Simulation summary

InGa₅AlSb₇ (Cm, no. 8), neutral gallium monovacancy (site 3 of 5), 28-atom cell, from the pure elements / DFT-HSE06 (remark: doubtful: it includes the strain energy of another functional's geometry) / ΔE_f 2.9 eV
Nb4VC2N3 (Amm2), neutral Nb vacancy (site 2 of 4), 50-atom cell, from the pure elements / DFT-r2SCAN / ΔE_f 3.0 eV
YInSe₃ (R3̄, no. 148), neutral selenium monovacancy, 30-atom cell, from the pure elements / MACE-MPA-0 (machine-learned potential) / ΔE_f 2.0 eV
Y₃HfNi₈ (R3m, no. 160), neutral yttrium monovacancy (next to 12 Ni and 4 Y), 36-atom cell, from the pure elements / DFT-PBEsol / ΔE_f 0.2 eV
hafnium nitride (P6₃/mmc, no. 194), neutral carbon in an interstitial position, 36-atom cell, N-rich / DFT-PBEsol / ΔE_f 4.8 eV
InAlAsSb (Pmmn), neutral Al-on-Sb antisite, 32-atom cell, from the pure elements / MS-PBEl (remark: doubtful: it includes the strain energy of another functional's geometry) / ΔE_f 0.2 eV
Ca₂Pt₃CuAl₄ (P4̄m2, no. 115), neutral calcium monovacancy, 30-atom cell, from the pure elements / DFT-r2SCAN / ΔE_f 3.3 eV
Zn₁₃Al₂ (R3̄m, no. 166), neutral aluminum on the zinc site (9-fold site), 30-atom cell, Zn-rich / vdW-DF2 (remark: doubtful: it includes the strain energy of another functional's geometry) / ΔE_f -0.7 eV